Calculated properties

formula & space group & theory & max. polar LO freq. [cm⁻¹] \\
\hline
La4O4Se2S & Amm2 & DFT (r2SCAN) & 516 \\